When MnRhCoSi (F-43m) is calculated with r²SCAN, the total magnetic moment per atom is 1.25 μ_B/atom.
We ran optB88-vdW on HgMnPd (P4/nmm) (remark: not the ground state) and found that its total magnetic moment per atom is 1.02 μ_B/atom.
We ran AM05 on VNbO4 (Cmm2) and found that its total magnetic moment per atom is 0.33 μ_B/atom.
We ran r²SCAN on NbCo3S4 (P-43m) (remark: not the ground state) and found that its total magnetic moment per atom is 0.75 μ_B/atom.
We ran optB88-vdW on BaVNiP2 (I-4m2) and found that its total magnetic moment per atom is 0.19 μ_B/atom.
We ran DFT-LDA on Fe3PtCo2 (Cmmm) and found that its total magnetic moment per atom is 1.73 μ_B/atom.
When Rb2MnI4 (I4/mmm) ((001) in-plane biaxial strain of -2.25%) is calculated with DFT-LDA, the total magnetic moment per atom is 0.00 μ_B/atom.
When half-Heusler GdPdSb is calculated with WC, the total magnetic moment per atom is 2.33 μ_B/atom.
We ran DFT-LDA on TiMnAlGa (I4/mmm) and found that its total magnetic moment per atom is 0.63 μ_B/atom.
We ran PBEsol+SOC on Li3RhO4 (Cmmm) ((010) in-plane biaxial strain of -2%) and found that its total magnetic moment per atom is 0.00 μ_B/atom.
When MnPd2Pb (Fm-3m) is calculated with r²SCAN, the total magnetic moment per atom is 1.12 μ_B/atom.
When Sr4ZnCuO6 (C2/m) is calculated with HSE, the total magnetic moment per atom is 0.08 μ_B/atom.
When CaMnF6 (R-3) (uniaxial strain ∥ [0001]: -4.5%) is calculated with PBEsol+SOC, the total magnetic moment per atom is 0.37 μ_B/atom.
We ran GGA-PBEsol on CrMn2Ga (Fm-3m) (+2.4% biaxial strain in the (001) plane) (remark: doubtful) and found that its total magnetic moment per atom is 0.25 μ_B/atom.
We ran SCAN+rVV10 on LiNiBr4 (I-4) (remark: not the ground state; doubtful: it relaxed to a cell whose proportions differ from the given one's by over 8%) and found that its total magnetic moment per atom is 0.50 μ_B/atom.
When SrMnRuP2 (I-4m2) is calculated with r²SCAN (remark: not the ground state; doubtful: it relaxed to a cell whose proportions differ from the given one's by over 8%), the total magnetic moment per atom is 0.48 μ_B/atom.
We ran r²SCAN on Ni2PdO4 (Cmmm) and found that its total magnetic moment per atom is 0.00 μ_B/atom.
When ZrVS4 (Cm) (constrained to the ZrMoS4 lattice) is calculated with rVV10, the total magnetic moment per atom is 0.18 μ_B/atom.
When NbCo5 (F-43m) (at a pressure of 6 GPa) is calculated with GGA-PBEsol, the total magnetic moment per atom is 0.84 μ_B/atom.
We ran r2SCAN+rVV10 on VPtS3Te (P3m1) (constrained to the SnPtS3Te lattice) and found that its total magnetic moment per atom is 0.22 μ_B/atom.
When corundum-type V2O3 (R-3c) (-3.6% biaxial (10-10) strain at constant perpendicular cell length) is calculated with DFT-LDA, the total magnetic moment per atom is 0.45 μ_B/atom.
When TaPd2Ni (P4/mmm) ((001) in-plane biaxial strain of -3.6%) is calculated with DFT-LDA, the total magnetic moment per atom is 0.00 μ_B/atom.
We ran optB88-vdW on NbCo2Zn (Fm-3m) and found that its total magnetic moment per atom is 0.23 μ_B/atom.
We ran DFT-LDA on Zr2VAl3 (R-3m) (uniaxial strain ∥ [0001]: -1.2%) and found that its total magnetic moment per atom is 0.00 μ_B/atom.